Sc4TiTaMo4C10 [R3m]
functional: anisotropic Eliashberg theory in r²SCAN
superconducting temperature by anisotropic Eliashberg theory in r2SCAN: 37.9 K